Computed values

r2SCAN predicts that the Si-terminated fluorite CoSi2(111) homojunction at an interfacial N coverage of 11.4 atoms nm⁻² (listed bottom first, close-packed rows parallel across the junction, the two leads twinned) (remark: an idealized interface; a lower structure may exist) has a net Bader charge per area of the N of -26.8 e/nm².
r2SCAN predicts that the L12 Al3Sc(111) / 3.5 N atoms per nm² / L12 Al3Sc(111) junction (listed from the bottom up, close-packed rows parallel, the two leads twinned) (remark: an idealized interface) has a net Bader charge per area of the N of -9.0 e/nm².
r2SCAN predicts that the fcc Ir(111) / 3.5 N atoms per nm² / fcc Ir(111) junction (listed from the bottom up, close-packed rows parallel, the two leads aligned) (remark: an idealized interface) has a net Bader charge per area of the N of -3.2 e/nm².
r2SCAN gives the Si-terminated fluorite NiSi2(111) homojunction at an interfacial N coverage of 8 atoms nm⁻² (listed bottom first, close-packed rows parallel across the junction, the two leads twinned) (remark: an idealized interface; a lower structure may exist) a net Bader charge per area of the N of -18.9 e/nm².